First-principles data

[TASK] O vacancy with 2 N in place of 2 O beside it near the interface of monoclinic HfO2(001) on amorphous SiO2, 0.7 Å into the monoclinic HfO2 from interface 1 (remark: one site in one model; the defect moves or rebonds away from this site; includes a wider rearrangement of the stack; the same calculation in HSE06 missed its lab check): transition level above valence band of monoclinic HfO2 (-1/-2) = 4.56 eV